First-principles data

PtAl2 (Fm-3m), dissolved Mg, rich limits set by the pure elements or spontaneous vacancies, ignoring other compounds
functional: optB86b-vdW on r2SCAN geometries
remark: the same calculation in r2SCAN missed its lab check
equilibrium E<sub>a</sub> for Al-vacancy-assisted diffusion from the ground-state site, Pt-rich: 1.83 eV
activation energy for Al-vacancy-mediated diffusion at equilibrium under Al-rich conditions, referenced to the most stable site: 3.16 eV